Crystal & Symmetry & System & Theory & E$_{form}$ [eV] \\
\hline
monoclinic ordered Hg$_{0.125}$Zn$_{0.875}$S & No. 8 & neutral vacant S site (site 3 of 8), 32-atom cell, from the pure elements & MACE-MPA-0+D3(BJ) (machine-learned potential) & 4.0 \\